{"compound": "cubic indium oxide", "system": "vanadium incorporated on the In sublattice, charge 0, spin 1, on the In site with 6 O at a mean 2.19 Å, about C2 symmetry, nucleus: V with 6 O at 2.02 to 2.15 Å, part of the defect and with the most spin", "method": "HSE06", "remark": "transition-metal guests' couplings missed their lab check; the orbital term is left out, and may be large", "isotropic ⁵¹V hyperfine coupling a [MHz]": -130, "axial ⁵¹V hyperfine coupling b (A∥ = a + 2b) [MHz]": 19.9}
{"compound": "baddeleyite-type hafnium oxide", "system": "vanadium incorporated on the Hf sublattice, charge +2, spin 1/2, about C1 symmetry, nucleus: V with 6 O at 1.73 to 2.25 Å, part of the defect, 2.85 Å from the atom with the most spin", "method": "DD-PBE0 on HSE06 geometries", "remark": "transition-metal guests' couplings missed their lab check; a lower, rearranged state exists", "isotropic ⁵¹V hyperfine coupling a [MHz]": -3.31, "axial ⁵¹V hyperfine coupling b (A∥ = a + 2b) [MHz]": 0.88}